Calculated properties

At the r2SCAN+rVV10 level, a surface Ir atom (bonded to O and 9 Ir, and to O of the adsorbate; 1.1 Å below the adsorbate-free surface's top heavy atom; one of 2 alike) beside adsorbed atomic O on Ir(111)-(2×2)-O (θ = 1/4, fcc sites) (coverage 0.98 per nm²) shows an Ir–O bond length of 2.05 Å, a shortest Ir–Ir bond length of 2.65 Å, a longest Ir-Ir bond distance of 2.87 Å and an Ir–O bond length to the adsorbate of 2.04 Å.